DFT results

Calculations on CH3C(C)CHC(C)CH3* → CH3C(C)CH* + CH3CC* on CN-precovered Ru(0001) (2.0 CN/nm²) (surface cell area 1.02 nm²) with harmonic transition-state theory on r2SCAN+rVV10//rev-vdW-DF2 (remark: the same calculation in rev-vdW-DF2 missed its lab check on clean surfaces' barriers) yield a log10 of the forward rate coefficient in s⁻¹ at 200 °C of -2.1, a log10 of the forward rate coefficient in s⁻¹ at 300 °C of 0.7, a log10 of the forward rate coefficient in s⁻¹ at 400 °C of 2.6 and a lg(k_rev/s⁻¹) at 300 °C, site-normalised, unit coverages of 3.1.

Calculations on the reaction HCOOH* → HCOO* + H* on Rh(111) precovered with 9.9 CO per nm² (1.01 nm² cell) with harmonic transition-state theory on RPBE//rev-vdW-DF2 (remark: the barrier may be too high, as the path starts above the reactants' lowest state; the reactant is unbound in this method, so this means little) yield a log10 of the forward rate coefficient in s⁻¹ at 200 °C of 2.3, a log10 of the forward rate coefficient in s⁻¹ at 300 °C of 4.1 and a log10 of the forward rate coefficient in s⁻¹ at 400 °C of 5.4.